Calculated properties

Compound	Space group	Case	Theory	Remark	Result
zinc-blende ZnS	F-43m	P on S's site	DD-RSH-CAM	this method missed its lab check	minimum stable charge q_min -1 e
amorphous InGaZnO4	-	one Ne atom, at one cell's bottleneck, in a ring of 2 Ga, 3 In, 1 Zn and 6 O atoms, centred 1.75 Å from the nearest atom of the undisturbed glass, closest contact Ne to O 2.27 Å	transition-state theory on r2SCAN+rVV10	not checked against measurements; a learned potential made the glass; bonds of the glass change; a lower path may be missing; uncertain by an order of magnitude or more; a real film may be far more permeable	cell-specific log10 permeability (mol/(m s Pa), dilute gas, T = 25 °C) -55.8; cell-specific log10 permeability (mol/(m s Pa), dilute gas, T = 200 °C) -40.2; cell-specific log10 permeability (mol/(m s Pa), dilute gas, T = 400 °C) -32.3
bare Cu(110) substrate	-	ordered monolayer of the phosphonic acid C8H19O3P (R-PO(OH)2 → RPO3H* + ½ H2, R = octyl), 3.19 molecules/nm², 2 per cell	optB88-vdW on rev-vdW-DF2 geometries	this kind of calculation missed its lab check; such changes were mostly too negative; noisy by about 0.05 eV; a thicker slab binds a little more weakly	overlayer-induced change in work function ΔW -1.10 eV
a-InGaZnO (In:Ga:Zn = 2:3:1)	-	O atom (bonded to 2 In, 1 Ga and 1 Zn at 1.89 to 2.32 Å), non-defective cell, melt-quench realization 7	r²SCAN	such values missed their lab check; a learned potential made the glass	nuclear quadrupole coupling constant C_Q of ¹⁷O 3.41 MHz; asymmetry parameter of the nuclear quadrupole interaction 0.57
layer of (001)-oriented m-HfO2 with an amorphous SiO2 underlayer	-	O atom (bonded to 1 Si at 1.59 Å and 1 Hf at 1.96 Å with an angle of 154°; 3.2 Å from the defect's centre; 1.5 Å into the amorphous SiO2 from the interface) at an O vacancy with added 2 H (charge 0; 1.2 Å into the monoclinic HfO2 from the interface) in a stack	r2SCAN ΔSCF on HSE06 geometries	atoms' shifts narrowly missed their lab check; one small model of the interface	O 1s binding energy shift with respect to the same atom without the defect 0.10 eV
In-Ga-O in the amorphous phase (In:Ga at. ratio 1:5)	-	Ga atom (neighbours O at 1.89, 1.90 and 1.92 Å; H at 1.54 Å; nearest metal Ga at 3.10 Å; 1.54 Å from the defect) at interstitial H (charge -1; as H on metal; nearest metals Ga at 1.5 Å, In at 2.5 Å, Ga at 2.8 Å, Ga at 2.9 Å and Ga at 3.2 Å)	HSE06 on r2SCAN geometries	such values missed their lab check; a learned potential made the glass; usually not the lowest form at this charge; the sign means little, as η is near 1	⁷¹Ga C_Q 35.7 MHz; asymmetry parameter of the nuclear quadrupole interaction 0.90
SiH3CH3 adsorbed on the Co/Si-terminated CoSi2(110) surface	-	-	rev-vdW-DF2	this method missed its lab check on binding energies; some starts fell apart, so it may be short-lived	free energy of adsorption with harmonic vibrational contributions at 200 °C and 10 Pa 0.73 eV; free energy of adsorption with harmonic vibrational contributions at 300 °C and 10 Pa 0.93 eV; free energy of adsorption with harmonic vibrational contributions at 400 °C and 10 Pa 1.13 eV
GaN(10-10), with one F on each top Ga and one H on each top N	-	etch step *GaF + HCl(g) → *GaF-Cl + H (on 1 N) (HCl splitting its H-Cl bond), 0.99 nm² cell	r2SCAN+rVV10	not checked against measurements	binding energy of the reactant to the surface (negative if bound) -0.48 eV; relative energy of the product (separated reactants = 0) 0.18 eV
In-Zn-O in the amorphous phase (In:Zn at. ratio 2:1)	-	O atom (bonded to 1 In and 3 Zn at 1.92 to 2.18 Å), non-defective cell, melt-quench realization 4	r²SCAN	such values missed their lab check; a learned potential made the glass; the sign means little, as η is near 1	nuclear quadrupole coupling constant C_Q of ¹⁷O -2.39 MHz; asymmetry parameter of the nuclear quadrupole interaction 0.99
gaseous SiH2ISiHCl2	-	-	ωB97X-D3(BJ)	-	μ 1.06 D
zinc-blende indium phosphide	-	defect pair of substitutional oxygen on the phosphorus site and substitutional silicon on the indium site, charge 0, Cs symmetry, atom: the defect's O, with 1 Si and 1 In as neighbours	r²SCAN	-	on-site force constant along the stiffest axis (all other atoms fixed) 30.5 eV/Å²; on-site IFC (intermediate axis, other atoms fixed) 3.00 eV/Å²; on-site IFC (softest axis, other atoms fixed) 2.60 eV/Å²
hydroxylated α-Al2O3(0001) with 15.3 bridging OH per nm²	-	reaction O-H* + Mg(EtCp)2 → O-Mg(EtCp)* + EtCpH (first ligand exchange), lateral cell size 1.37 nm²	r2SCAN+rVV10	-	product bond length r(Mg–O) for the newly formed bond 1.91 angstrom